According to HSEsol+SOC, the (100) surface of La₂Rh₂Au in P4/mbm (11.1 Å slab) has an electronic DOS in a window of about ±0.2 eV centered on the Fermi energy of 0.352 states/eV per atom.
According to SG4, La2Ru2GeSi in P4mm has a V/N of 21.0 Å3/atom.
At the MS-PBEl level, CsAgAu2Se2 in C2/m shows a calculated widest band gap in the vicinity of the Fermi level of 1.761 eV and a calculated occupied-unoccupied gap of 1.761 eV.
According to PET-OMat-S (machine-learned potential), In₅NP₃As in R3m has an incompressibility of 61 GPa.
At the DFT-PBEsol level, K4LiCuAsSb in Cm (remark: doubtful) shows an average ε∞ of 6.663 and a directionally averaged long-wavelength refractive index of 2.581.
At the hybrid DFT (HSE06) level, Co2Ag2CuRu in C2/m shows an electronic DOS in a window of about ±0.4 eV centered on the Fermi energy of 0.338 states/eV per atom, a near-EF spin polarization of -29.00 % and a highest spin magnetic moment among all atomic sites of 2.275 μB.
According to DFT (r2SCAN), W incorporated on the Ca sublattice in ordered Sr₀.₇₅Ca₀.₂₅Zn in P4/mmm (substitution level 1/4) has a unit-cell parameter a of 3.748 angstrom, a unit-cell parameter c of 15.39 angstrom, an avg. dopant–NN distance (8 neighbors) of 2.637 angstrom and a ΔV/V (per-atom volumes) of -3.585 %.
According to PET-MAD-S 1.6+D3(BJ) (machine-learned potential), ordered In₀.₂Al₀.₈As₀.₄Sb₀.₆ in Cm has an enthalpy of formation of -0.33 eV atom⁻¹.
According to DFT (LDA), Mg₄MnNi₇ in P2/m (large pair separation) has an electronic DOS in a window of about ±0.4 eV centered on the Fermi energy of 0.844 states/eV per atom and a highest spin magnetic moment among all atomic sites of 2.794 μB.
According to DFT-PBEsol, the (001) surface of Sc₅SnBi₄ in I4/m (8.9 Å slab) has an E_surf of 0.64 J m-2.
At the PBEsol0 level, As substituting for S in MgCd2HgS4 in I-42m (1 in 16) (remark: doubtful: the run may have ended in a false, metastable or unconverged electronic or spin state) shows a calculated widest band gap in the vicinity of the Fermi level of 1.018 eV and a calculated occupied-unoccupied gap of 0.000 eV.
At the EAM (force field) level, MgNi₂Al in Fm-3m shows a V/N of 15.5 Å3/atom.
According to PET-OMat-S (machine-learned potential), PdNiCu₄ in P4/mmm has a lowest zone-centre optic mode frequency (negative when imaginary) of 90.80 1/cm.
At the hybrid DFT (HSE06) level, CoAg₂Al₂ in R3m shows an electronic DOS in a window of about ±0.2 eV centered on the Fermi energy of 0.283 states/eV per atom, a near-EF spin polarization of -26.78 % and a highest spin magnetic moment among all atomic sites of 1.946 μB.
At the DFT-PBEsol level, a neutral Ar interstitial in RbHgBiBr6 in P312 (27-atom cell, from the pure elements) shows a formation energy E_f of 0.35 eV.
At the hybrid DFT (HSE06) level, GdTi2Ir2 in Fmmm shows a magnetic moment per atom of 1.66 μ_B/atom.